{"compound": "a-SiO2 with 2.1 OSiMe3/nm² and 2.1 OH/nm²", "system": "etch step (*O)3Si(OSi(CH3)3) + H2O(g) → (*O)2Si(OH)(OSi(CH3)3) + *OH (H2O breaking the Si-O back bond), at the Si that starts bonded to O at 1.59, O at 1.61, O at 1.65 and O at 1.65 Å, whose 1.65 Å bond breaks, 1.45 nm² cell", "method": "transition-state theory on rev-vdW-DF2//r2SCAN+rVV10", "remark": "r2SCAN+rVV10 missed its lab check on barriers; one patch of a glass that a learned potential made; one site of one small amorphous model", "log10(r/s⁻¹) for barrier crossing per vacant site from the gas at 1 Torr and 25 °C": -11.2, "log10(r/s⁻¹) for barrier crossing per vacant site from the gas at 1 Torr and 250 °C": -5.8, "log10(r/s⁻¹) for barrier crossing per vacant site from the gas at 1 Torr and 600 °C": -2.8, "log10 of the forward rate constant (s⁻¹) at 25 °C, starting from the adsorbed reactant": -5.8, "log10 of the forward rate constant (s⁻¹) at 250 °C, starting from the adsorbed reactant": 1.3, "log10 of the forward rate constant (s⁻¹) at 600 °C, starting from the adsorbed reactant": 5.1}
{"compound": "hydrogen-terminated silicon (111) with one Si-H bond per top-layer atom", "system": "etch step (*Si)GeH2Cl + H2O(g) → *SiH + GeH2Cl(OH)(g) (H2O breaking the last Ge-Si back bond), 1.15 nm² cell", "method": "transition-state theory on HSE06-D3(BJ)//r2SCAN+rVV10", "remark": "r2SCAN+rVV10 missed its lab check on barriers; a lower path may exist", "log10(r/s⁻¹) for barrier crossing per vacant site from the gas at 1 Torr and 25 °C": -25.0, "log10(r/s⁻¹) for barrier crossing per vacant site from the gas at 1 Torr and 250 °C": -13.4, "log10(r/s⁻¹) for barrier crossing per vacant site from the gas at 1 Torr and 600 °C": -7.1, "log10 of the forward rate constant (s⁻¹) at 25 °C, starting from the adsorbed reactant": -19.7, "log10 of the forward rate constant (s⁻¹) at 250 °C, starting from the adsorbed reactant": -6.9}
{"compound": "(2×1)-reconstructed Ge(100) surface with each dimer atom capped by a single H", "system": "etch step (*Ge)2(*GeH)Ge• + HCl(g) → (*Ge)2(*GeH)GeCl + H(g) (the dangling bond taking Cl from HCl), 1.28 nm² cell", "method": "transition-state theory on r2SCAN+rVV10", "remark": "this method missed its lab check on barriers; semilocal DFT tends to lower or remove radicals' barriers", "log10(r/s⁻¹) for barrier crossing per vacant site from the gas at 1 Torr and 25 °C": -7.7, "log10(r/s⁻¹) for barrier crossing per vacant site from the gas at 1 Torr and 250 °C": -2.5, "log10(r/s⁻¹) for barrier crossing per vacant site from the gas at 1 Torr and 600 °C": 0.4, "log10 of the forward rate constant (s⁻¹) at 25 °C, starting from the adsorbed reactant": -2.3, "log10 of the forward rate constant (s⁻¹) at 250 °C, starting from the adsorbed reactant": 4.3}